Computed values

amorphous In-Ga-O with In:Ga = 2:1, In atom (bonded to 6 O; 3.49 Å from the defect) at interstitial H (charge -1; as a hydroxyl; nearest metals Ga at 2.3 Å, In at 2.4 Å, In at 2.5 Å, In at 2.7 Å and In at 2.8 Å) by DFT (r2SCAN) (remark: not checked against measurements; a learned potential made the glass; it may ionize in a larger cell; metals trap two of the electrons, and in HSE06 such forms are almost never as stable as charge +1; without the cell's charged background, about 0.2 eV higher per unit of positive charge; with the core hole its sign may differ) → ΔE_B(In 1s, initial state) with respect to the pristine-film In average 0.06 eV, initial-state contribution to the In 1s binding energy shift, referenced to the same atom with no defect present -0.19 eV
amorphous In-Ga-Zn oxide (In:Ga:Zn = 3:1:1), In atom (bonded to 6 O; to 5 O without the defect; 2.70 Å from the defect) at interstitial H (charge -1; as a hydroxyl; nearest metals Zn at 2.5 Å, Ga at 2.7 Å, In at 2.7 Å, Zn at 2.7 Å and In at 2.9 Å) by DFT (r2SCAN) (remark: not checked against measurements; a learned potential made the glass; it may ionize in a larger cell; metals trap two of the electrons, and in HSE06 such forms are almost never as stable as charge +1; without the cell's charged background, about 0.2 eV higher per unit of positive charge; with the core hole its sign may differ) → ΔE_B(In 1s, initial state) with respect to the pristine-film In average -0.14 eV, initial-state contribution to the In 1s binding energy shift, referenced to the same atom with no defect present -0.09 eV
amorphous In-Zn-O with In:Zn = 1:1, In atom (bonded to 6 O; 3.62 Å from the defect) at an O vacancy (charge +2; the missing O was bonded to 2 In and 2 Zn; nearest metals Zn at 2.1 Å, In at 2.3 Å, Zn at 2.5 Å, In at 3.0 Å and In at 3.6 Å) by DFT (r2SCAN) (remark: not checked against measurements; a learned potential made the glass; includes a lasting rearrangement of the glass; without the cell's charged background, about 0.2 eV higher per unit of positive charge; with the core hole its sign may differ) → ΔE_B(In 1s, initial state) with respect to the pristine-film In average -0.28 eV, initial-state contribution to the In 1s binding energy shift, referenced to the same atom with no defect present -0.26 eV
amorphous In-Zn-O with In:Zn = 5:1, In atom (bonded to 5 O; 3.41 Å from the defect) at interstitial H (charge -1; as a hydroxyl; nearest metals Zn at 2.2 Å, In at 2.3 Å, In at 2.6 Å, In at 2.8 Å and In at 3.4 Å) by DFT (r2SCAN) (remark: not checked against measurements; a learned potential made the glass; it may ionize in a larger cell; metals trap two of the electrons, and in HSE06 such forms are almost never as stable as charge +1; without the cell's charged background, about 0.2 eV higher per unit of positive charge; with the core hole its sign may differ) → ΔE_B(In 1s, initial state) with respect to the pristine-film In average 0.06 eV, initial-state contribution to the In 1s binding energy shift, referenced to the same atom with no defect present -0.03 eV